CoRu3 (space group C2/m) by DFT-r2SCAN (remark: without LO-TO splitting) → highest optical phonon frequency at Γ 233 cm⁻¹
VPb2Cl6 (vanadium lead chloride) (space group C2/m) by DFT-r2SCAN → total magnetic moment per atom 0.33 μ_B/atom
MgCu2In (space group P4/mmm) by DFT-PBEsol (remark: without LO-TO splitting) → highest optical phonon frequency at Γ 265 cm⁻¹
Hg4CdS5 (mercury cadmium sulfide) (space group R3m) by PET-MAD-S 1.6 (machine-learned potential) → mean atomic volume 26.0 A^3/atom
Cr3Si (chromium silicide) (space group Fm-3m) by DFT-PBEsol → Debye temperature from elastic constants 549.5 K [observed: Cr3Si (Pm-3n): Debye temperature 439 K (film, from parallel-resistor fit to resistivity curve, Bloch-Grüneisen resistivity fit)]
KNaTeBr6 (space group P312), ε = +1% along [11-20], all other strain components zero by B3PW91 → computed minimum direct energy gap 3.734 eV
NaMg4Sb3 (sodium magnesium antimonide) (space group P4/mmm), P = 2 GPa by QSGW → computed band gap E_g 0.73 eV
In4AlSb3P2 (space group Cm) by DFT-HSE06 → computed band gap E_g 0.73 eV
Pd5Ag4 (space group I4/mmm) by HISS → computed band gap E_g 0.00 eV
MoIn2SbO8 (space group Cmmm) by SevenNet-0 (machine-learned potential) (remark: not the ground state) → G_H 65.38 GPa, Young's modulus (Voigt–Reuss–Hill average) 174.4 GPa, Poisson's ratio (Hill) 0.334, speed of sound (longitudinal, polycrystalline) 6.462 km s⁻¹, aggregate shear-wave velocity V_S 3.229 km s⁻¹, Debye temperature from elastic constants 462.3 K
cubic perovskite CsMgCl3 by DFT-PBEsol → direction-averaged optical dielectric constant 3.108, mean long-wavelength refractive index 1.763, n_e − n_o 0.000
Sn2Si3 (space group Imm2), at 4.5 GPa by PET-OMAD-S (machine-learned potential) → mean atomic volume 23.8 A^3/atom
Hg4ZnSe2Te3 (space group Imm2) by DFT-PBEsol → heat of formation -0.22 eV/atom
hexagonal Co3N, (11-20) in-plane biaxial strain of -1.5% by DFT-PBEsol (remark: without LO-TO splitting) → highest optical phonon frequency at Γ 616 cm⁻¹
ScInAl2N4 (space group R-3m), at 2.5 GPa by DFT-PBEsol → mean atomic volume 10.0 A^3/atom
SrGaB2O6 (space group R-3) by DFT-PBEsol → electronic density of states near the Fermi level (within about 0.2 eV) 0.704 states/eV per atom
Pt3GeSi2 (space group C222), same cell size and shape as Pt3PdSi2 by HSE12s → electronic density of states near the Fermi level (within about 0.2 eV) 0.294 states/eV per atom
GaAl3N3P (space group Cm), +1.5% biaxial strain in the (010) plane by DFT (LDA) → electronic density of states near the Fermi level (within about 0.2 eV) 0.063 states/eV per atom, strain energy 4.985 meV per atom, half-trace of the in-plane stress tensor (compression negative) 3.932 GPa
Hg2SeTe (space group P3m1) by PET-MAD-S 1.6 (machine-learned potential) (remark: without LO-TO splitting) → highest optical phonon frequency at Γ 171 cm⁻¹
MnIr7 (space group Fm-3m) by DFT-HSE06 (remark: not the ground state; doubtful) → mean atomic volume 14.1 A^3/atom
SrYAu2Ga2 intermetallic (space group P-3m1) by BEEF-vdW → mean atomic volume 23.8 A^3/atom
MgHgO2 (space group R-3m) by MACE-MPA-0 (machine-learned potential) → G_H 29.76 GPa, Young's modulus (Voigt–Reuss–Hill average) 80.16 GPa, elastic constant C11 127.8 GPa, elastic constant C12 39.73 GPa, elastic constant C13 45.20 GPa, elastic constant C33 341.7 GPa
YNiAgZn intermetallic (space group R3m) by SevenNet-l3i5 (machine-learned potential) → elastic constant C44 32.13 GPa, Poisson's ratio (Hill) 0.362, speed of sound (longitudinal, polycrystalline) 3.954 km s⁻¹, aggregate shear-wave velocity V_S 1.841 km s⁻¹, Debye temperature from elastic constants 232.6 K
In2Ga2PSb3 (space group R3m) by MACE-MPA-0 (machine-learned potential) → G_H 20.83 GPa, Young's modulus (Voigt–Reuss–Hill average) 54.63 GPa, elastic constant C11 81.45 GPa, elastic constant C12 32.76 GPa, elastic constant C13 29.59 GPa, elastic constant C33 88.62 GPa